formula & system & theory & remark & energy of the initial state relative to the neutral dangling bond alone, H2 in the gas and a hole at the valence edge of Si0.75Ge0.25 [eV] & energy of the final state relative to the neutral dangling bond alone, H2 in the gas and a hole at the valence edge of Si0.75Ge0.25 [eV] \\
\hline
silicon dangling bond backed by two Si and one O near the interface of SiO2 on Si0.75Ge0.25(001) biaxially strained to Si & 0.7 Å into the Si0.75Ge0.25 from interface 2, total charge +1, reaction: among the atoms of Si-H + H on an anion, a step that breaks O-H and forms H-H & DFT-r2SCAN & one path at one site in one model; the H2 is bound to the site; the same calculation in HSE06 missed its lab check & 0.31 & 0.39 \\